DFT results

Q: What does r²SCAN give for ordered Cd0.5Zn0.5SiAs0.5P1.5 in P1, triclinic?
A: The E_form is -0.30 eV per atom.

Task: estimate the r2SCAN, with independent particles result for CaGe3Si4 in P-3m1, trigonal (gap: own, wavelength: 365, period: 100, width: 30, height: 150).
Answer: refractive index n of the film at 365 nm 4.33 and film extinction coefficient at 365 nm 2.61

Q: What does r2SCANh give for ilmenite-type NaNbO3 (remark: without LO-TO splitting)?
A: The ω_max(Γ) is 810 cm-1.

Q: What does r²SCAN give for NaCuSiS3 in Cc, monoclinic?
A: The largest squared coupling factor of the longitudinal thickness mode is 1.8 %, the maximum longitudinal piezoelectric strain coefficient is 6.6 pC/N, the e33,max is 0.38 C/m2, the largest transverse piezoelectric stress coefficient e31,f of a film clamped in plane is 0.35 C/m2, the maximum longitudinal piezoelectric voltage coefficient is 83.3 mV m/N and the (e31,f²/ε)_max is 1.7 GPa.

Q: What does r2SCAN, static, by perturbation theory give for Dy6ZnTiO12 in Cm, monoclinic?
A: The powder-averaged static SHG coefficient is 2.40 pm/V and the maximum static SHG coefficient for parallel polarizations is 4.35 pm/V.

Q: What does r2SCANh give for Na2Zn4W4SiO16F6 in C2/m, monoclinic (no spin)?
A: The calculated min. direct gap is 4.54 eV and the mass density is 6.32 g/cm3.

Q: What does r2SCAN+rVV10 give for Ba2Sr2AsPH2 in P21, monoclinic?
A: The bulk modulus is 34 GPa.

Task: estimate the HSE06 result for RaNiO3 in P63/mmc, hexagonal (temperature: 300).
Answer: c-axis lattice thermal conductivity at 300 K from the Boltzmann transport equation with HSE06 47.30 W/(m K)

Q: What does the Bethe-Salpeter equation (on r2SCAN's bands) give for (C2H6)(CH4)(HCl)2(PClF2) in P1, triclinic (gap: G0W0)?
A: The BSE-calculated electron–hole binding energy of the lowest-lying spin-singlet exciton is 2.855 eV, the first bright exciton energy above S1 is 0.000 meV, the energy of the first non-dark singlet exciton relative to the lowest singlet is 0.000 meV, the total oscillator strength of the lowest bright exciton is 0.54 per nm³, the polarization-maximized oscillator strength of the lowest bright excitonic transition is 1.6 per nm³ and the exciton singlet–triplet splitting is 2011.1 meV.

Task: estimate the MPB, on r2SCAN result for Ba2TiO4 in P21/c, monoclinic (gap: own).
Answer: min. wavelength for anomalous dispersion (negative β2) in a waveguide 679 nm

Task: estimate the PBEsol, for the best-conducting or the mean polarisation result for MgCuSn in F-43m, cubic (wavelength: 633, thickness: 10).
Answer: Epl of the lowest plasmon mode (best-conducting or average polarization) 1.83 eV

Q: What does r²SCAN give for RaTl in Cmcm, orthorhombic?
A: The highest magnetic moment on any atom is 0.18 Bohr magnetons, the volume magnetization μ0M is 0.00 T, the Fermi-level spin polarization magnitude is 0.00 % and the E(lowest non-FM order) − E(FM) is -31 meV per magnetic atom.